Simulation summary

Ta_Ca (next to 6 Ge) in CaInGe [P63/mmc] (1 in 12) was studied in r2SCAN+SOC, where its average DOS within approximately ±0.4 eV of the Fermi level equals 0.285 states/eV per atom.